Relaxed structures from a DFT study of Pd on Si's site in SiC (P63mc); 4H polytype, on the hexagonal site of Si

They can include metastable forms, forms that only their symmetry keeps from distorting, and reference structures, such as a clean host or a free molecule. Many lattices were held, and may come from another functional. Learned potentials proposed many of the starting structures, and made any amorphous part.

A supercell with the defect (80 C, 1 Pd and 79 Si atoms, net moment 2 μB), relaxed in HSE06:
160
Lattice="-6.1558 10.6622 0 7.6948 -2.6655 -10.0772 -12.3116 -5.3311 0" pbc="T T T"
Si -4.632 2.654 -10.055
Si -1.524 2.661 -10.051
Si 1.544 2.664 -10.074
Si -3.071 5.332 -10.057
Si 0.001 5.33 -10.074
C -6.158 -5.331 -8.192
C -3.077 -5.331 -8.192
C -7.696 -2.666 -8.19
C -4.617 -2.663 -8.193
C -1.535 -2.663 -8.194
C 1.54 -2.666 -8.189
C 4.616 -2.668 -8.192
C -9.235 0 -8.186
C -6.162 0 -8.191
C -3.076 0.004 -8.192
C 0.001 0 -8.187
C 3.074 0.001 -8.194
C -10.775 2.666 -8.188
C -7.7 2.662 -8.189
C -4.631 2.657 -8.163
C -1.524 2.66 -8.161
C 1.542 2.665 -8.184
C -6.153 5.332 -8.191
C -3.076 5.341 -8.167
C 0.001 5.332 -8.184
Si -4.619 -6.219 -7.563
Si -6.159 -3.554 -7.566
Si -3.074 -3.551 -7.572
Si 0.001 -3.555 -7.561
Si -7.697 -0.89 -7.559
Si -4.619 -0.881 -7.572
Si -1.539 -0.887 -7.56
Si 1.537 -0.89 -7.56
Si 4.609 -0.892 -7.57
Si -9.238 1.777 -7.557
Si -3.078 1.778 -7.553
Si 3.078 1.775 -7.558
Si -7.692 4.44 -7.569
Si -4.617 4.44 -7.554
Si -1.537 4.442 -7.55
Si 1.538 4.442 -7.556
Si -0.002 7.109 -7.557
Si -6.165 1.772 -7.549
Si 0.007 1.773 -7.545
Si -3.079 7.112 -7.55
C -7.713 -6.228 -5.687
C -9.235 -3.555 -5.662
C -6.16 -3.553 -5.674
C -3.072 -3.547 -5.681
C -10.774 -0.888 -5.66
C -7.698 -0.89 -5.662
C -4.619 -0.874 -5.684
C -1.541 -0.887 -5.664
C 1.532 -0.89 -5.665
C -12.314 1.78 -5.66
C -9.238 1.78 -5.66
C -6.163 1.775 -5.656
C -3.078 1.779 -5.658
C 0.003 1.775 -5.653
C -10.776 4.447 -5.667
C -7.686 4.439 -5.678
C -4.617 4.442 -5.659
C -1.538 4.444 -5.656
C -6.157 7.108 -5.665
C -3.082 7.108 -5.658
Si -6.174 -5.334 -5.061
Si -4.614 -2.66 -5.087
Si -9.229 5.34 -5.075
Si -10.771 -2.665 -5.036
Si -7.695 -2.667 -5.041
Si -1.535 -2.662 -5.043
Si -12.311 0.004 -5.037
Si -9.235 0.002 -5.039
Si -6.157 -0.001 -5.046
Si -3.078 0.003 -5.042
Si -0.001 0 -5.037
Si 3.072 -0.002 -5.043
Si -10.776 2.673 -5.038
Si -7.698 2.668 -5.044
Si -4.618 2.665 -5.039
Si -1.537 2.667 -5.037
Si -6.153 5.332 -5.04
Si -3.078 5.331 -5.038
Si -4.618 7.998 -5.038
Si -1.544 7.998 -5.04
C -9.267 -5.334 -3.152
C -4.586 -2.539 -3.228
C -6.152 0.004 -3.155
C -3.071 0.013 -3.151
C -7.688 2.667 -3.153
C -12.482 5.244 -3.217
C -9.098 5.302 -3.211
C -7.681 8.003 -3.152
C -10.773 -2.663 -3.147
C -7.7 -2.669 -3.149
C -12.309 0.002 -3.148
C -9.234 0.002 -3.149
C -0.008 0.002 -3.148
C -13.867 2.646 -3.15
C -10.778 2.673 -3.146
C -4.617 2.663 -3.149
C -1.536 2.67 -3.148
C -6.133 5.331 -3.15
C -3.074 5.324 -3.148
C -4.618 7.995 -3.149
Si -10.786 -4.44 -2.52
Si -7.731 -4.448 -2.515
Si -12.309 -1.773 -2.52
Si -9.235 -1.775 -2.519
Si -6.168 -1.782 -2.513
Si -3.049 -1.764 -2.516
Si -13.853 0.88 -2.52
Si -10.772 0.893 -2.519
Si -7.698 0.887 -2.517
Si -4.611 0.889 -2.519
Si -1.537 0.897 -2.519
Si -12.333 3.539 -2.514
Si -9.238 3.549 -2.506
Si -15.394 3.552 -2.521
Si -6.149 3.559 -2.518
Si -3.076 3.552 -2.52
Pd -10.778 6.218 -2.535
Si -7.656 6.238 -2.508
Si -4.603 6.221 -2.518
Si -6.148 8.891 -2.518
C -10.776 -4.442 -0.623
C -12.31 -1.776 -0.624
C -9.231 -1.777 -0.624
C -6.149 -1.782 -0.624
C -13.851 0.886 -0.624
C -10.77 0.891 -0.624
C -7.691 0.888 -0.625
C -4.615 0.887 -0.625
C -1.538 0.889 -0.624
C -12.317 3.549 -0.619
C -15.392 3.553 -0.625
C -9.229 3.556 -0.619
C -6.154 3.555 -0.624
C -3.078 3.553 -0.624
C -13.857 6.215 -0.62
C -7.686 6.22 -0.617
C -4.613 6.22 -0.622
C -9.23 8.883 -0.624
C -6.154 8.886 -0.622
C -10.771 6.207 -0.436
Si -10.773 -2.666 -0.005
Si -7.693 -2.671 -0.003
Si -12.311 0 -0.005
Si -9.232 0 -0.005
Si -6.153 -0.003 -0.003
Si -3.078 -0.003 -0.003
Si -0.002 0 -0.001
Si -13.857 2.662 -0.003
Si -10.774 2.668 -0.002
Si -7.692 2.665 -0.001
Si -4.618 2.664 -0.004
Si -1.539 2.665 -0.004
Si -15.395 5.327 -0.001
Si -3.078 5.329 -0.003
Si -4.618 7.996 0

A supercell with the defect (80 C, 1 Pd and 79 Si atoms), relaxed in HSE06:
160
Lattice="-6.1558 10.6622 0 7.6948 -2.6655 -10.0772 -12.3116 -5.3311 0" pbc="T T T"
Si -6.169 -0.009 -10.075
Si -7.709 2.658 -10.075
Si -1.537 2.663 -10.062
Si -3.08 5.338 -10.061
Si -4.648 2.648 -10.048
C -6.157 -5.332 -8.189
C -3.076 -5.332 -8.193
C -7.697 -2.67 -8.187
C -4.617 -2.665 -8.193
C -1.532 -2.663 -8.197
C 1.541 -2.666 -8.192
C 4.616 -2.667 -8.189
C -9.237 -0.002 -8.185
C -6.166 -0.005 -8.187
C -3.076 0.002 -8.193
C 0.002 0.001 -8.192
C 3.076 -0.001 -8.191
C -10.777 2.665 -8.187
C -7.704 2.658 -8.188
C -4.638 2.652 -8.159
C -1.531 2.661 -8.171
C 1.539 2.664 -8.187
C -6.152 5.331 -8.193
C -3.078 5.34 -8.171
C -0.001 5.331 -8.188
Si -4.619 -6.22 -7.56
Si -6.156 -3.557 -7.559
Si -3.071 -3.551 -7.576
Si 0.003 -3.555 -7.563
Si -7.701 -0.895 -7.555
Si -4.619 -0.883 -7.572
Si -1.538 -0.887 -7.564
Si 1.538 -0.89 -7.561
Si 4.613 -0.892 -7.562
Si -9.242 1.775 -7.555
Si -3.082 1.777 -7.555
Si 0.004 1.774 -7.552
Si 3.077 1.773 -7.557
Si -7.69 4.437 -7.572
Si -4.618 4.438 -7.555
Si -1.539 4.443 -7.555
Si 1.536 4.441 -7.557
Si -3.079 7.112 -7.551
Si -0.003 7.108 -7.556
Si -6.171 1.768 -7.546
C -7.706 -6.226 -5.674
C -9.232 -3.556 -5.66
C -6.152 -3.554 -5.662
C -3.064 -3.546 -5.687
C -10.774 -0.889 -5.661
C -7.698 -0.893 -5.659
C -4.616 -0.872 -5.685
C -1.537 -0.884 -5.668
C 1.537 -0.889 -5.665
C -12.313 1.78 -5.66
C -9.239 1.777 -5.659
C -6.164 1.773 -5.655
C -3.076 1.781 -5.661
C 0.004 1.777 -5.658
C -10.771 4.445 -5.665
C -7.68 4.436 -5.686
C -4.615 4.442 -5.661
C -1.537 4.445 -5.66
C -6.152 7.109 -5.668
C -3.078 7.109 -5.659
Si -4.601 -2.656 -5.081
Si -9.219 5.34 -5.085
Si -6.162 -5.336 -5.046
Si -10.769 -2.665 -5.038
Si -7.691 -2.67 -5.036
Si -1.53 -2.659 -5.048
Si -12.31 0.003 -5.038
Si -9.235 0 -5.039
Si -6.156 -0.002 -5.046
Si -3.074 0.007 -5.044
Si 0.002 0.003 -5.04
Si 3.075 -0.002 -5.038
Si -10.775 2.671 -5.037
Si -7.698 2.669 -5.046
Si -4.618 2.666 -5.04
Si -1.535 2.669 -5.039
Si -6.15 5.333 -5.044
Si -3.075 5.331 -5.039
Si -4.614 7.998 -5.04
Si -1.541 7.996 -5.036
C -4.564 -2.524 -3.224
C -6.148 0.007 -3.156
C -3.062 0.026 -3.153
C -0.002 0.008 -3.15
C -7.687 2.671 -3.156
C -12.469 5.234 -3.188
C -9.094 5.306 -3.232
C -6.13 5.336 -3.153
C -7.674 8.013 -3.158
C -4.613 7.998 -3.15
C -9.26 -5.333 -3.147
C -10.769 -2.661 -3.148
C -7.691 -2.673 -3.145
C -12.306 0.005 -3.148
C -9.232 0.002 -3.149
C -13.866 2.643 -3.147
C -10.778 2.672 -3.145
C -4.614 2.668 -3.15
C -1.531 2.676 -3.149
C -3.073 5.326 -3.149
Si -10.782 -4.437 -2.519
Si -7.724 -4.45 -2.503
Si -12.306 -1.769 -2.52
Si -9.229 -1.775 -2.519
Si -6.158 -1.779 -2.513
Si -3.038 -1.749 -2.519
Si -13.852 0.879 -2.518
Si -10.769 0.892 -2.519
Si -7.695 0.89 -2.52
Si -4.607 0.894 -2.521
Si -1.531 0.905 -2.52
Si -12.333 3.529 -2.503
Si -15.391 3.552 -2.518
Si -9.239 3.554 -2.514
Si -6.147 3.563 -2.521
Si -3.074 3.555 -2.52
Pd -10.766 6.227 -2.537
Si -7.657 6.245 -2.52
Si -4.601 6.224 -2.52
Si -6.143 8.896 -2.521
C -10.78 -4.444 -0.623
C -12.312 -1.777 -0.625
C -9.232 -1.777 -0.624
C -6.154 -1.779 -0.625
C -13.855 0.881 -0.622
C -10.772 0.889 -0.624
C -7.693 0.89 -0.628
C -4.616 0.887 -0.625
C -1.541 0.89 -0.624
C -15.396 3.549 -0.623
C -12.325 3.543 -0.612
C -9.235 3.558 -0.626
C -6.156 3.555 -0.626
C -3.079 3.551 -0.624
C -13.867 6.213 -0.612
C -7.696 6.221 -0.626
C -4.618 6.218 -0.622
C -9.233 8.886 -0.625
C -6.157 8.885 -0.624
C -10.802 6.209 -0.44
Si -10.775 -2.668 -0.005
Si -7.696 -2.671 -0.002
Si -12.314 -0.002 -0.004
Si -9.232 0 -0.007
Si -6.155 -0.001 -0.005
Si -3.08 -0.001 -0.001
Si -0.006 -0.001 0
Si -10.777 2.666 -0.002
Si -7.695 2.667 -0.006
Si -4.619 2.663 -0.003
Si -1.541 2.664 -0.002
Si -6.158 5.33 -0.001
Si -3.082 5.325 0
Si -7.698 7.996 -0.001
Si -4.623 7.993 0.001
